At the HSE06 level, the (10-10) surface of Cs3Rb2CuSb2 (R-3m) (9.0 Å film) shows an EA of 1.4 eV.
According to HISS, a CuHgInTe₃(010) slab (Cm) (11.1 Å film) has an EA of 3.9 eV.
At the SCAN+rVV10 level, the (001) surface of SrGeN2 (P21/c) (7.9 Å film) shows an EA of 1.8 eV.
At the BEEF-vdW level, a bismuth oxyselenide(100) slab (C2/c) (8.3 Å film) shows an EA of 2.9 eV.
According to r2SCAN, a sheet of Mo2SSe3 (Pmc21) (2 layers) (remark: doubtful) has an EA of 4.4 eV.
At the vdW-DF2 level, a 2D form of HfTeSe₄ (P2/m) (1 layer) shows an EA of 4.9 eV.
At the PBEsol+D3 level, a HgSnS(010) slab (P2₁/m) (11.9 Å film) shows an EA of 4.2 eV.
According to HISS+SOC, an ordered Cs₀.₂Rb₀.₈I(001) slab (Immm) (13.0 Å film) has an EA of 1.5 eV.
At the WC level, an ordered GaP₀.₄As₀.₂Sb₀.₄(100) slab (Imm2) (8.1 Å film) shows an EA of 4.0 eV.
At the rVV10 level, a 2D form of NbS₂F₂ (P-1) (2 layers) shows an EA of 4.0 eV.
At the HSE06 level, a (100)-oriented film of KNa₂VO₄ (about 14 Å thick (on the ordered crystal's own axes), with S for the outermost O) shows an EA of 3.9 eV.
According to PBEsol, the (110) surface of Rb2TeO2F4 (C2/m) (5.2 Å film) has an EA of 2.3 eV.